Q: What does DFT-PBEsol give for InNbO4 (space group Cmmm) (+1% biaxial strain in the (001) plane)?
A: The electron effective mass m* is 0.58 mₑ.

Task: estimate the GFN1-xTB (tight binding) result for 3R-MoSSe (space group R3m) (uniaxially strained by +1% along [11-20]) (remark: doubtful).
Answer: electron effective mass m* 0.88 mₑ